* Sn2GePb5 [Cmm2], +2% biaxial strain in the (001) plane: PET-OMAD-S (machine-learned potential) strain energy per atom 2.896 meV/atom, average in-plane stress (tensile positive) 0.617 GPa
* wurtzite magnesium telluride, (0001) plane strained biaxially by -1.5%: PET-OMAD-S+D3(BJ) (machine-learned potential) strain energy per atom 2.643 meV/atom, average in-plane stress (tensile positive) -0.909 GPa
* WSSe [P-3m1], -0.8% biaxial strain in the (0001) plane: r2SCAN+D3(BJ) strain energy per atom 2.222 meV/atom, average in-plane stress (tensile positive) -2.263 GPa
* monoclinic gallium sesquioxide, (100) plane strained biaxially by +2.4%: PET-OMat-S (machine-learned potential) strain energy per atom 8.344 meV/atom, average in-plane stress (tensile positive) 4.905 GPa
* fluorite-type cobalt disilicide [Fm-3m], [110], [001] shear strain component = +2.25%: GFN1-xTB (tight binding) strain energy per atom 1.279 meV/atom, tangential stress 1.253 GPa
* In₄Bi [P-3m1], [1-100] axis strained uniaxially by +1.6%: MACE-MPA-0 (machine-learned potential) strain energy per atom 0.250 meV/atom, σ_uniaxial (tensile > 0) 0.177 GPa
* Pd₄PtAg₄ [I4/mmm], [001] axis strained uniaxially by -1%: EAM (force field) strain energy per atom 0.349 meV/atom, σ_uniaxial (tensile > 0) -0.715 GPa
* MgAgSe₂O₆ [C2/m], [100] axis strained uniaxially by +1.2%: SevenNet-l3i5 (machine-learned potential) strain energy per atom 0.202 meV/atom, σ_uniaxial (tensile > 0) 0.337 GPa
* Ta₂Nb₂Pt [Cm], [010] axis strained uniaxially by +1.2%: SevenNet-l3i5 (machine-learned potential) strain energy per atom 0.719 meV/atom, σ_uniaxial (tensile > 0) 1.057 GPa
* B2 ruthenium monosilicide, [111] axis strained uniaxially by -2.4%: PET-OMAD-S (machine-learned potential) strain energy per atom 6.158 meV/atom, σ_uniaxial (tensile > 0) -7.021 GPa
* GaAl₂PAs₂ [I-4m2], [001] axis strained uniaxially by -2%: PET-MAD-S 1.6 (machine-learned potential) strain energy per atom 2.040 meV/atom, σ_uniaxial (tensile > 0) -1.449 GPa
* Mg₂Zn₂STe₃ [Pmm2], under uniaxial strain of +3% in the [100] direction, other dimensions fixed: r2SCAN strain energy per atom 5.778 meV/atom, σ_uniaxial (tensile > 0) 2.111 GPa
* Zn₂AlBiO₆ [R3], (11-20) plane strained biaxially by -1%: PBEsol strain energy per atom 1.760 meV/atom, average in-plane stress (tensile positive) -2.646 GPa
* Sn₅GeSi₄C₂ [Cm], (001) plane strained biaxially by +1%: r2SCAN strain energy per atom 2.543 meV/atom, average in-plane stress (tensile positive) 1.836 GPa
* Li₃NbS₃Te [R3m], (0001) plane strained biaxially by -2%: TM strain energy per atom 0.177 meV/atom, average in-plane stress (tensile positive) -0.412 GPa
* CsSrCO₃F [P-6m2], (11-20) plane strained biaxially by -0.75%: SevenNet-0 (machine-learned potential) strain energy per atom 0.523 meV/atom, average in-plane stress (tensile positive) -0.618 GPa
* Li₄OBr₂ [I4/mmm], [110] axis strained uniaxially by +1.5%: PET-MAD-S 1.6 (machine-learned potential) strain energy per atom 0.726 meV/atom, σ_uniaxial (tensile > 0) 1.006 GPa
* GaBAs2 [P3m1], +2.4% biaxial strain in the (0001) plane, other dimensions held: PET-OMAD-S+D3(BJ) (machine-learned potential) strain energy per atom 13.00 meV/atom, average in-plane stress (tensile positive) 4.597 GPa
* LiSc₂TaO₆ [R3], (0001) plane strained biaxially by +1.5%: r2SCAN strain energy per atom 5.178 meV/atom, average in-plane stress (tensile positive) 4.715 GPa
* 2H-carborundum [P6₃mc], [1-100] axis strained uniaxially by +1.6%: GFN1-xTB (tight binding) strain energy per atom 3.135 meV/atom, σ_uniaxial (tensile > 0) 5.548 GPa
* 4H-zinc monosulfide [P6₃mc], [0001] axis strained uniaxially by +0.8%: PET-OMAD-S (machine-learned potential) strain energy per atom 0.461 meV/atom, σ_uniaxial (tensile > 0) 0.971 GPa
* In₃GaSe₂S₂ [R3m], +2% biaxial strain parallel to (0001), zero out-of-plane strain: r2SCAN+D3(BJ) strain energy per atom 6.909 meV/atom, average in-plane stress (tensile positive) 1.998 GPa
* NiPtF₆ [R-3], (10-10) plane strained biaxially by -1.5%: SevenNet-0 (machine-learned potential) strain energy per atom 1.325 meV/atom, average in-plane stress (tensile positive) -1.091 GPa
* ZrNbSe4 [I-4m2], -1% uniaxial strain along [001]: PBEsol strain energy per atom 0.485 meV/atom, σ_uniaxial (tensile > 0) -0.740 GPa